Relaxed structures from a DFT study of these cases:
- bulk wurtzite Zn0.67Mg0.33O; ordered alloy with zigzag chains of the rarer cation, stress-free
- bulk bcc W; stress-free
- a shorted capacitor of wurtzite Zn0.67Mg0.33O (0001) between W(110) electrodes; 8 cation planes thick, ordered alloy with zigzag chains of the rarer cation, bcc W strained to fit the film, single domain

They can include metastable forms, forms that only their symmetry keeps from distorting, and reference structures, such as a clean host or a free molecule. Many lattices were held, and may come from another functional. Learned potentials proposed many of the starting structures, and made any amorphous part.

A periodic stack of film and electrode (24 Mg, 72 O, 60 W and 48 Zn atoms), relaxed in r2SCAN+rVV10 with its third lattice vector free:
204
Lattice="5.6074 0 0 -2.8037 14.5735 0 -0.9336 7.3298 32.4965" pbc="T T T"
Mg 2.959 4.839 0.055
Mg -0.288 9.821 0.054
Zn 2.647 11.368 0.109
Zn 0.065 12.819 0.083
O 2.773 8.224 1.738
O 2.76 1.661 1.793
O 0.005 6.508 1.764
O -0.03 3.27 1.879
O 2.787 14.592 1.924
O 2.877 4.932 1.977
O -0.047 9.741 1.961
O 2.74 11.361 2.03
O -0.006 12.956 2.028
Zn 4.62 1.669 2.489
Zn 1.859 3.286 2.501
Zn 1.883 6.569 2.477
Zn -0.984 8.07 2.477
Mg -0.931 14.626 2.534
Mg -0.859 4.905 2.551
Mg 1.819 9.737 2.595
Zn -0.981 11.363 2.637
Zn 1.856 13.014 2.657
O 1.839 6.525 4.441
O -0.986 8.126 4.45
O 4.634 1.65 4.47
O 1.846 3.284 4.47
O 4.658 4.908 4.5
O 1.798 9.741 4.544
O -0.982 14.627 4.497
O -0.989 11.368 4.586
O 1.834 13.011 4.602
Zn 2.773 1.669 5.133
Zn -0.027 3.267 5.105
Mg 2.775 4.903 5.087
Zn -0.021 6.531 5.123
Zn 2.767 8.122 5.139
Mg -0.076 9.733 5.151
Zn 2.738 11.363 5.189
Zn -0.058 13.014 5.171
Mg 2.772 14.639 5.157
O 2.77 1.659 7.104
O -0.027 3.286 7.076
O 2.788 4.902 7.054
O -0.024 6.516 7.086
O 2.772 8.136 7.1
O -0.035 9.751 7.108
O -0.045 13.015 7.14
O 2.788 14.627 7.12
O 2.761 11.373 7.154
Zn 1.841 3.294 7.71
Mg 4.648 4.897 7.699
Zn 1.848 6.503 7.72
Zn -0.965 8.126 7.73
Mg 1.831 9.745 7.72
Zn -0.961 11.38 7.743
Zn 1.832 13.011 7.743
Zn 1.842 16.251 7.723
Mg -0.963 14.632 7.759
O 1.832 3.304 9.687
O 4.622 4.898 9.658
O 1.836 6.504 9.69
O -0.969 8.137 9.695
O 1.805 9.754 9.675
O -0.975 11.375 9.725
O 1.805 13.015 9.727
O -1.002 14.622 9.721
O 1.825 16.248 9.692
Zn -0.04 3.295 10.315
Mg 2.779 4.904 10.326
Zn -0.043 6.503 10.303
Zn 2.759 8.142 10.289
Mg -0.047 9.75 10.319
Zn 2.741 11.372 10.287
Mg 2.735 14.635 10.32
Zn -0.047 16.249 10.305
Zn -0.066 13.004 10.356
O -0.043 3.295 12.289
O 2.818 4.912 12.289
O -0.03 6.504 12.274
O 2.774 8.176 12.252
O -0.008 9.762 12.277
O 2.75 11.366 12.267
O 2.748 14.639 12.283
O -0.045 16.241 12.274
O -0.071 13.031 12.361
Zn 1.84 3.299 12.879
Zn 1.857 6.548 12.853
Zn -0.966 8.133 12.873
Mg 1.844 9.758 12.936
Zn -0.995 11.343 12.864
Zn 1.853 12.995 12.859
Mg -1.014 14.68 12.914
Zn 1.81 16.262 12.929
Mg 4.67 4.907 12.965
O 1.861 6.566 14.807
O -0.983 8.176 14.826
O -0.962 17.856 14.829
O 4.659 4.906 14.95
O 1.811 9.781 14.899
O -1.005 11.373 14.865
O 1.809 12.956 14.858
O -1.069 14.619 14.91
O 1.787 16.22 14.899
Zn -0.075 13.012 15.118
Mg 2.728 4.929 15.42
Zn 0.008 6.607 15.455
Zn 2.783 8.151 15.544
Mg -0.064 9.766 15.5
Zn -2.8 17.805 15.532
Zn 2.758 11.366 15.586
Mg 2.648 14.577 15.556
Zn -0.062 16.263 15.585
O 2.807 5.003 17.351
O 0.08 6.622 17.401
O -0.066 9.78 17.434
O 2.818 8.219 17.488
O 2.842 11.391 17.536
O 2.197 14.568 17.463
O -0.468 16.263 17.473
O -2.699 17.854 17.492
Mg 4.727 4.936 17.694
Mg 1.765 9.8 18.11
Zn 1.928 6.583 18.213
Mg -2.305 16.018 18.163
Zn -0.914 8.117 18.299
Zn -0.819 18.15 18.393
Zn -1.11 10.93 18.612
Zn 2.343 12.966 18.633
Zn 0.633 15.258 18.651
O 4.57 5.216 19.622
W 4.2 6.9 20.801
W -0.402 9.275 20.813
W 0.512 11.737 20.801
W -1.353 14.137 20.837
W -0.479 16.597 20.842
W -2.308 19.063 20.825
W 1.454 6.952 20.943
W 3.307 11.723 20.901
W 1.416 14.149 20.879
W 2.348 16.581 20.943
W 0.371 18.981 20.878
W 2.427 9.286 20.953
W -0.47 5.662 23.091
W 2.349 5.666 23.09
W 0.46 8.096 23.114
W 3.297 8.104 23.119
W -1.358 10.534 23.112
W 1.404 10.527 23.107
W 2.348 12.943 23.111
W -0.448 12.957 23.085
W -2.325 15.375 23.085
W 0.467 15.378 23.111
W -1.4 17.805 23.105
W 1.408 17.808 23.09
W -0.463 16.587 25.349
W -2.324 19.027 25.335
W 0.474 19.02 25.348
W 1.411 6.88 25.354
W 4.207 6.878 25.358
W -0.463 9.313 25.371
W 2.341 9.308 25.358
W 0.485 11.738 25.366
W 3.28 11.735 25.359
W -1.393 14.156 25.355
W 1.419 14.16 25.357
W 2.351 16.591 25.351
W 0.468 8.084 27.619
W 3.259 8.085 27.624
W -1.399 10.51 27.617
W 1.412 10.519 27.618
W -0.475 12.938 27.627
W 2.335 12.95 27.643
W -2.323 15.374 27.623
W 0.486 15.361 27.613
W -1.361 17.805 27.602
W 1.435 17.807 27.576
W -3.259 20.218 27.563
W -0.465 20.227 27.609
W 4.165 6.836 29.735
W 2.362 16.507 29.786
W -0.371 16.636 29.756
W -2.275 18.996 29.824
W 1.236 6.863 29.877
W -0.39 9.31 29.864
W 2.295 9.347 29.868
W 0.328 11.711 29.864
W 3.191 11.755 29.863
W -1.386 14.222 29.872
W 0.524 19.021 29.854
W 1.257 14.166 29.989
O 3.748 8.321 31.081
O -1.747 15.891 31.158
O 3.031 13.299 31.285
O 2.823 10.607 31.693
O 0.47 17.509 31.655
O 0.916 20.289 31.729
O -1.781 21.694 31.949
O 0.209 11.978 31.986
O -2.109 18.751 31.959
Zn -0.391 13.799 32.343
Zn 1.442 15.513 32.271
Zn 1.291 9.118 32.367
Zn -0.863 10.373 32.38
Mg -3.69 21.838 32.49
